DFT results

- RuNiAl<sub>2</sub>(1 1 0) surface [P4/mmm], 4.2 Å thick film: LDA work function 4.87 eV
- clinocervantite (SbO<sub>2</sub>), (0 0 1) slab, 9.1 Å thick film: PBEsol work function 5.37 eV
- GeBi2SeTe3 [R3m], sheet, 2 layers: vdW-DF-C09 (remark: doubtful) work function 4.99 eV
- ordered FeS<sub>0.5</sub>Te<sub>0.25</sub>Se<sub>0.25</sub>, two-dimensional structure: PBEsol (remark: doubtful) work function 4.86 eV